Calculated properties

Calculations on NiO2 (P63mc) with r²SCAN+rVV10 yield a shear modulus of 53 GPa and a Young's modulus of 133 GPa.

With r²SCAN+rVV10, we obtain for Ba2LaAg5S6 (C2/m) a shear modulus of 24 GPa and a Young's modulus of 63 GPa.

With DFT (r2SCAN), we obtain for LaCuP (P63/mmc) a shear modulus of 68 GPa and a Young's modulus of 166 GPa.

Calculations on SmNi2Zn (Pmma, #51) with DFT (PBE) yield a shear modulus of 40.5 GPa and a Young's modulus of 105 GPa.

With DFT (r2SCAN), we obtain for ZrOsSi (Ima2) a shear modulus of 124.7 GPa and a Young's modulus of 316 GPa.

With DFT (PBE), we obtain for CeHSe (P63/mmc, #194) a shear modulus of 46 GPa and a Young's modulus of 112 GPa.

Calculations on LaWRu4Ge3 (I4mm) with DFT (r2SCAN) yield a shear modulus of 88.9 GPa.

Calculations on Na2CdCl4 (Imma, #74) with DFT (r2SCAN) yield a shear modulus of 6 GPa and a Young's modulus of 17 GPa.